Computed values

Crystal & System & Theory & Remark & Mean chain tilt from the substrate normal [°] \\
\hline
unfunctionalized TiN(100) & ordered monolayer of the phosphonic acid C11H26NO3P (R-PO(OH)2 → RPO3H* + ½ H2, R = 11-aminoundecyl), 3.2 molecules per nm², 2 per cell & rev-vdW-DF2 & this kind of calculation missed its lab check; such tilts were far too large & 56 \\